Computed values

| crystal | system | functional | remark | infrared intensity I⊥ (per cell, field perpendicular to the surface plane) [km/mol] |
|---|---|---|---|---|
| (101)-oriented alpha-cristobalite SiO2 with 4.9 Q3 Si-OH surface sites per nm² | band of the bend of OH bonded to Si (the higher in wavenumber of 2 such; one mode per cell) at the reacting site before the step O-Hf(C5H5)2Cl* + H2O → O-Hf(C5H5)2(OH)* + HCl (earlier: HfCp2Cl2 binds at O-H and loses Cl as HCl), computational cell 1.6 nm² in area | rev-vdW-DF2 | not checked against measurements | 35 |
| clean Si(100)-p(2×2) with buckled dimers | band of the bend of CH bonded to two C and Hf (the 2nd highest in wavenumber of 6 such; one mode per cell) at the reacting site after the step HfCp(NMe2)3 → Hf(C5H5)(NMe2)2* + NMe2*, computational cell 1.2 nm² in area | r2SCAN+rVV10 | not checked against measurements; the product may have lower forms | 0.0 |